Computed values

Calculations on a wurtzite AlN(0001) capacitor with shorted TiC(110) electrodes (8 cation planes thick, rock-salt TiC strained to fit the film, single domain, planes counted from the interface that the polarization points away from) with r2SCAN+rVV10 (remark: not checked against measurements; an electrode reconstructed; an interface reacted) yield an out-of-plane polar shift between the cation and anion sublattices at cation layer 7 of 0.58 Å and an out-of-plane polar shift between the cation and anion sublattices at cation layer 8 of 0.60 Å.
With r2SCAN+rVV10, we obtain for a slab of hexagonal wurtzite Zn0.67Mg0.33O(0001) in contact on both sides with the N-terminated surface of short-circuited WN(0001) electrodes (film 8 cation planes thick, ordered alloy with zigzag chains of the rarer cation, NiAs-type WN electrodes strained to fit it, ideal sharp interfaces, uniformly polarized single domain, first plane at the interface the polarization points away from) (remark: not checked against measurements; an electrode reconstructed) an out-of-plane polar shift between the cation and anion sublattices at cation layer 7 of 0.60 Å and an out-of-plane polar shift between the cation and anion sublattices at cation layer 8 of 0.65 Å.
With r2SCAN+rVV10, we obtain for a shorted capacitor of tetragonal (P4mm) BaTiO3 (001) between Ru(0001) electrodes (11 cation planes thick, ending in TiO2, hcp Ru strained to fit the film, abrupt single-domain model, planes counted from the interface that the polarization points away from) (remark: not checked against measurements) an out-of-plane polar shift between the cation and anion sublattices at cation layer 7 of 0.06 Å, an out-of-plane polar shift between the cation and anion sublattices at cation layer 8 of 0.04 Å, an out-of-plane polar shift between the cation and anion sublattices at cation layer 9 of 0.03 Å, an out-of-plane polar shift between the cation and anion sublattices at cation layer 10 of 0.03 Å and an out-of-plane polar shift between the cation and anion sublattices at cation layer 11 of -0.06 Å.